C [Fd-3m], Mo on C's site by HSE06 hybrid DFT → nearest-neighbor Mo-C distance (charge state +2) 1.80 Å, displacement of Mo from the lattice site in charge state +2 0.55 Å, nearest-neighbor Mo-C distance (charge state +1) 1.83 Å, displacement of Mo from the lattice site in charge state +1 0.13 Å, nearest-neighbor Mo-C distance (charge state 0) 1.84 Å, displacement of Mo from the lattice site in charge state 0 0.04 Å
4H-SiC, Mo at the Si position (MoSi), substitutional site 2a, coordination number 4 with C ligands, mean bond length at the site 1.88 Å by r2SCAN meta-GGA → nearest-neighbor Mo-C distance (charge state +1) 1.99 Å, displacement of Mo from the lattice site in charge state +1 0.06 Å, nearest-neighbor Mo-C distance (charge state 0) 2.04 Å, displacement of Mo from the lattice site in charge state 0 0.09 Å